Computed values

- short-circuited Ru/wz-AlN/Ru heterostructure with all layers (0001)-oriented, 16 cation planes thick, hcp Ru strained to fit the film, abrupt single-domain model, at the interface that the polarization points toward: r2SCAN+rVV10 (remark: not checked against measurements) density of atomic contacts across the interface between film-side Al and electrode-side Ru 24.0 per nm², minimum distance between Al in the film and Ru in the electrode 2.62 Å, mean separation of film Al and electrode Ru atoms in contact across the interface 2.86 Å